First-principles data

- Al5PAs4 (Imm2): GFN1-xTB (tight binding) Hill shear modulus 29.98 GPa, Young's modulus E in the Hill approximation 78.38 GPa, ν_VRH 0.307, calculated Vickers hardness (empirical relation) 4.528 GPa, longitudinal wave velocity of the polycrystalline aggregate 5.482 km s⁻¹, polycrystalline transverse sound velocity 2.893 km s⁻¹
- MgZn4SSe4 (R3m), at 4.5 GPa: DD-PBE0 calculated lowest direct bandgap 2.921 eV